DFT results

PET-OMat-S (machine-learned potential) predicts that Ba2FeRuO6 [Fm-3m] has a polycrystalline Poisson's ratio ν (Hill average) of 0.267, an isotropic aggregate VP of 6.141 km s⁻¹, a speed of sound (shear waves, polycrystal) of 3.465 km s⁻¹ and a ΘD (elastic) of 484.8 K. HSE06 predicts that tetragonal Ag2ScInS4 [#82] (1/1 superlattice) has a formation energy per atom of -0.9 eV per atom. PBEsol predicts that monoclinic Fe3CoPt2 [#10] has a total magnetic moment per atom of 1.8 Bohr magnetons per atom. LDA gives CaC2-type yttrium dicarbide a mean density of states in a window of roughly ±0.4 eV centred on EF of 0.248 states/eV per atom. r²SCAN+rVV10 predicts that monoclinic MnPtSe2S2 [#10] (4/4 superlattice) has a total magnetic moment per atom of 0.5 Bohr magnetons per atom. N12 predicts that tetragonal MgAlY6C2 [#123] (1/1 superlattice) (remark: doubtful: it includes the strain energy of another functional's geometry) has a formation energy per atom of -0.3 eV per atom. LDA predicts that tetragonal NbFe2Pt [#123] (remark: doubtful: it includes the strain energy of another functional's geometry) has a formation energy per atom of -0.3 eV per atom. r2SCAN predicts that MnIr3 [P63/mmc] (remark: not the ground state) has a mean density of states in a window of roughly ±0.4 eV centred on EF of 1.051 states/eV per atom, an electron spin polarization in an energy window around EF of 44.92 % and a maximum site-projected spin moment of 3.409 Bohr magnetons. PBEsol predicts that orthorhombic GeScBiS2Te2 [#25] (2/2 superlattice) (remark: doubtful) has a mean density of states in a window of roughly ±0.4 eV centred on EF of 0.099 states/eV per atom. HISS+SOC predicts that Ir4In3Pb3 [P2/m] (1 + 1 superlattice) has a mean density of states in a window of roughly ±0.4 eV centred on EF of 0.338 states/eV per atom. r²SCAN+SOC gives GdLuO3 [P-3m1] (2 + 2 superlattice) (remark: doubtful) an electron effective mass of 3.38 m_e. r2SCAN gives orthorhombic Cd4MgHgSe4Te2 [#25] (1/1 superlattice) a formation energy per atom of -0.7 eV per atom. HSE12 gives tetragonal Cr4BC [#127] (2/2 superlattice) a mean density of states in a window of roughly ±0.4 eV centred on EF of 0.436 states/eV per atom. HSE12s gives a 2D sheet of silicon disulfide (SiS2) (bilayer, one layer rotated by 180°, S directly above S) a computed lowest direct bandgap of 2.894 eV. PBEsol gives tetragonal Ta6RhSb [#115] (2/2 superlattice) a formation energy per atom of -0.2 eV per atom. r2SCAN gives orthorhombic Ru2BiSb [#26] (1/1 superlattice) a mean bond length at the Bi site for 6-fold coordination of 2.724 angstrom.